Computed values

At the PBEsol level, Co₃NiSi₄Ta₂ (space group C222) shows a lowest q = 0 optical phonon frequency ν_opt (minus sign if imaginary) of 96.58 1/cm.